First-principles data

1. monoclinic LaY5Sb3As3 (Cm, No. 8): PET-OMAD-S (machine-learned potential) polycrystalline shear wave velocity 2.461 km/s, θD from the mean sound velocity 271.5 K
2. trigonal ZrTa3W8 (P3m1, No. 156): EAM (force field) polycrystalline shear wave velocity 2.448 km/s, θD from the mean sound velocity 311.5 K
3. tetragonal ZrTaCoSi2 (I-4m2, No. 119): DFT (r2SCAN) polycrystalline shear wave velocity 2.818 km/s, θD from the mean sound velocity 374.3 K
4. Cs3TlGa2O6 (C2/m): DFT-PBEsol polycrystalline shear wave velocity 2.156 km/s, θD from the mean sound velocity 288.5 K